First-principles data

potassium cuprate(III) (#71)
functional: r²SCAN+U
lattice thermal conductivity along a at 300 K by the Boltzmann equation in r2SCAN+U: 2.10 W/(m K)
lattice thermal conductivity along b at 300 K by the Boltzmann equation in r2SCAN+U: 3.21 W/(m K)
lattice thermal conductivity along c at 300 K by the Boltzmann equation in r2SCAN+U: 12.48 W/(m K)
lattice thermal conductivity in its best direction at 300 K by the Boltzmann equation in r2SCAN+U: 12.48 W/(m K)
free path beyond which half of the heat is carried at 300 K by the Boltzmann equation in r2SCAN+U: 7.5 nm
mean lattice thermal conductivity with one isotope of each element at 300 K by the Boltzmann equation in r2SCAN+U: 6.00 W/(m K)

MoBO3 (P6322)
functional: r²SCAN+U
remark: without scattering by spins
lattice thermal conductivity along a at 300 K by the Boltzmann equation in r2SCAN+U: 26.99 W/(m K)
lattice thermal conductivity along b at 300 K by the Boltzmann equation in r2SCAN+U: 26.99 W/(m K)
lattice thermal conductivity along c at 300 K by the Boltzmann equation in r2SCAN+U: 29.84 W/(m K)
lattice thermal conductivity in its best direction at 300 K by the Boltzmann equation in r2SCAN+U: 29.84 W/(m K)
mean lattice thermal conductivity with one isotope of each element at 300 K by the Boltzmann equation in r2SCAN+U: 30.03 W/(m K)

NaNi2O4 (#59)
functional: r²SCAN+U
remark: without scattering by spins
lattice thermal conductivity along a at 300 K by the Boltzmann equation in r2SCAN+U: 2.62 W/(m K)
lattice thermal conductivity along b at 300 K by the Boltzmann equation in r2SCAN+U: 19.13 W/(m K)
lattice thermal conductivity along c at 300 K by the Boltzmann equation in r2SCAN+U: 12.71 W/(m K)
lattice thermal conductivity in its best direction at 300 K by the Boltzmann equation in r2SCAN+U: 19.13 W/(m K)
mean lattice thermal conductivity with one isotope of each element at 300 K by the Boltzmann equation in r2SCAN+U: 11.87 W/(m K)

Pt2TiO6 (P21212)
functional: r²SCAN+U
lattice thermal conductivity along a at 300 K by the Boltzmann equation in r2SCAN+U: 19.38 W/(m K)
lattice thermal conductivity along b at 300 K by the Boltzmann equation in r2SCAN+U: 19.37 W/(m K)
lattice thermal conductivity along c at 300 K by the Boltzmann equation in r2SCAN+U: 17.59 W/(m K)
lattice thermal conductivity in its best direction at 300 K by the Boltzmann equation in r2SCAN+U: 19.38 W/(m K)
free path beyond which half of the heat is carried at 300 K by the Boltzmann equation in r2SCAN+U: 85.1 nm
mean lattice thermal conductivity with one isotope of each element at 300 K by the Boltzmann equation in r2SCAN+U: 18.95 W/(m K)

Mg30FeVO32 (#123)
functional: r²SCAN+U
remark: without scattering by spins
lattice thermal conductivity along a at 300 K by the Boltzmann equation in r2SCAN+U: 28.13 W/(m K)
lattice thermal conductivity along b at 300 K by the Boltzmann equation in r2SCAN+U: 28.13 W/(m K)
lattice thermal conductivity along c at 300 K by the Boltzmann equation in r2SCAN+U: 28.01 W/(m K)
lattice thermal conductivity in its best direction at 300 K by the Boltzmann equation in r2SCAN+U: 28.13 W/(m K)
mean lattice thermal conductivity with one isotope of each element at 300 K by the Boltzmann equation in r2SCAN+U: 29.12 W/(m K)

HfVO4 (#12)
functional: r²SCAN+U
remark: without scattering by spins
lattice thermal conductivity along a at 300 K by the Boltzmann equation in r2SCAN+U: 6.92 W/(m K)
lattice thermal conductivity along b at 300 K by the Boltzmann equation in r2SCAN+U: 9.80 W/(m K)
lattice thermal conductivity along c at 300 K by the Boltzmann equation in r2SCAN+U: 6.05 W/(m K)
lattice thermal conductivity in its best direction at 300 K by the Boltzmann equation in r2SCAN+U: 9.80 W/(m K)
mean lattice thermal conductivity with one isotope of each element at 300 K by the Boltzmann equation in r2SCAN+U: 7.48 W/(m K)

Co2(TeO3)Cl2 (#11)
functional: r²SCAN+U+rVV10
remark: without scattering by spins
lattice thermal conductivity along a at 300 K by the Boltzmann equation in r2SCAN+U: 3.40 W/(m K)
lattice thermal conductivity along b at 300 K by the Boltzmann equation in r2SCAN+U: 3.54 W/(m K)
lattice thermal conductivity along c at 300 K by the Boltzmann equation in r2SCAN+U: 1.44 W/(m K)
mean lattice thermal conductivity with one isotope of each element at 300 K by the Boltzmann equation in r2SCAN+U: 2.78 W/(m K)
lattice thermal conductivity in r2SCAN+U with dispersion forces at 300 K in the best direction: 3.5 W/(m K)

Ag4Mn3O8 (#166)
functional: r²SCAN+U
remark: without scattering by spins
lattice thermal conductivity along a at 300 K by the Boltzmann equation in r2SCAN+U: 11.82 W/(m K)
lattice thermal conductivity along b at 300 K by the Boltzmann equation in r2SCAN+U: 11.82 W/(m K)
lattice thermal conductivity along c at 300 K by the Boltzmann equation in r2SCAN+U: 15.97 W/(m K)
lattice thermal conductivity in its best direction at 300 K by the Boltzmann equation in r2SCAN+U: 15.97 W/(m K)
mean lattice thermal conductivity with one isotope of each element at 300 K by the Boltzmann equation in r2SCAN+U: 13.31 W/(m K)

MgRh2TiO6 (#146)
functional: r²SCAN+U
lattice thermal conductivity along a at 300 K by the Boltzmann equation in r2SCAN+U: 16.99 W/(m K)
lattice thermal conductivity along b at 300 K by the Boltzmann equation in r2SCAN+U: 16.99 W/(m K)
lattice thermal conductivity along c at 300 K by the Boltzmann equation in r2SCAN+U: 20.64 W/(m K)
lattice thermal conductivity in its best direction at 300 K by the Boltzmann equation in r2SCAN+U: 20.64 W/(m K)
free path beyond which half of the heat is carried at 300 K by the Boltzmann equation in r2SCAN+U: 103.4 nm
mean lattice thermal conductivity with one isotope of each element at 300 K by the Boltzmann equation in r2SCAN+U: 18.28 W/(m K)

AgCu3O4 (#84)
functional: r²SCAN+U
remark: without scattering by spins
lattice thermal conductivity along a at 300 K by the Boltzmann equation in r2SCAN+U: 19.28 W/(m K)
lattice thermal conductivity along b at 300 K by the Boltzmann equation in r2SCAN+U: 19.28 W/(m K)
lattice thermal conductivity along c at 300 K by the Boltzmann equation in r2SCAN+U: 22.79 W/(m K)
lattice thermal conductivity in its best direction at 300 K by the Boltzmann equation in r2SCAN+U: 22.79 W/(m K)
mean lattice thermal conductivity with one isotope of each element at 300 K by the Boltzmann equation in r2SCAN+U: 20.89 W/(m K)

MnV5Cl12 (#12)
functional: r²SCAN+U+rVV10
remark: without scattering by spins
lattice thermal conductivity along a at 300 K by the Boltzmann equation in r2SCAN+U: 12.11 W/(m K)
lattice thermal conductivity along b at 300 K by the Boltzmann equation in r2SCAN+U: 10.14 W/(m K)
lattice thermal conductivity along c at 300 K by the Boltzmann equation in r2SCAN+U: 1.39 W/(m K)
mean lattice thermal conductivity with one isotope of each element at 300 K by the Boltzmann equation in r2SCAN+U: 7.87 W/(m K)
lattice thermal conductivity in its best direction at 300 K by the Boltzmann equation in r2SCAN+U: 12.11 W/(m K)

CaCuO2 (#123)
functional: r²SCAN+U
remark: without scattering by spins
lattice thermal conductivity along a at 300 K by the Boltzmann equation in r2SCAN+U: 11.30 W/(m K)
lattice thermal conductivity along b at 300 K by the Boltzmann equation in r2SCAN+U: 11.30 W/(m K)
lattice thermal conductivity along c at 300 K by the Boltzmann equation in r2SCAN+U: 7.58 W/(m K)
lattice thermal conductivity in its best direction at 300 K by the Boltzmann equation in r2SCAN+U: 11.30 W/(m K)
mean lattice thermal conductivity with one isotope of each element at 300 K by the Boltzmann equation in r2SCAN+U: 10.20 W/(m K)